formula	system	theory	⁶⁹Ga quadrupole coupling constant [MHz]	integrated spin magnetization in the atom's Voronoi volume [electrons]
GaN (gallium nitride)	substitutional ruthenium impurity at the gallium site (RuGa), charge +2, spin 1/2, about Cs symmetry, nucleus: Ga with 4 N at 1.92 to 2.07 Å, 3.19 Å from the atom with the most spin	r²SCAN on HSE06 geometries	37.5	0.014